r2SCAN+rVV10//rev-vdW-DF2 run on the reaction AlI* + H* → Al* + HI* on Cu(111) (remark: the same calculation in rev-vdW-DF2 missed its lab check; no saddle, and the path may rise further; the top lies below the separated reactants or products) finished: barrier along the proposed path, relative to the separately adsorbed reactants = 2.00 eV
rev-vdW-DF2 run on elementary step *AlCl + *H → *Al + *HCl over Ru(0001) (remark: this method missed its lab check; no saddle was found on the path) finished: barrier along the proposed path, relative to the separately adsorbed reactants = 2.19 eV
optB88-vdW//rev-vdW-DF2 run on the reaction ScCl3* + H* → ScCl2* + HCl* on Al/Sc-terminated Al3Sc(111) (remark: the same calculation in rev-vdW-DF2 missed its lab check; no saddle, and the path may rise further) finished: barrier along the proposed path, relative to the separately adsorbed reactants = 2.55 eV
rev-vdW-DF2 run on the reaction IrH* + H* → Ir* + H2* on Si-terminated IrSi(011) (axes b < a < c) (remark: this method missed its lab check; a stray imaginary mode, so a lower structure may lie near; a lower minimum lies just before the saddle; no saddle was found on the path) finished: barrier along the proposed path, relative to the separately adsorbed reactants = 0.94 eV
RPBE//rev-vdW-DF2 run on reaction Ir(CH2CHCHCH2)(Cp)* + O* → Ir(CH2CHCCH2)(Cp)* + OH* on Ir(111) (remark: a lower path, on which other bonds change too, may exist; no saddle was found on the path) finished: barrier along the proposed path, relative to the separately adsorbed reactants = 0.60 eV
optB88-vdW//rev-vdW-DF2 run on Zn(C₂H₅)_ads + MoO₂I₂_ads → Zn(C₂H₅)I_ads + MoO₂I_ads over Mo(110) (remark: the same calculation in rev-vdW-DF2 missed its lab check; close to its periodic image, so may depend on the cell's size; no saddle, and the path may rise further; a reactant or product has no intact minimum) finished: barrier along the proposed path, relative to the separately adsorbed reactants = 0.61 eV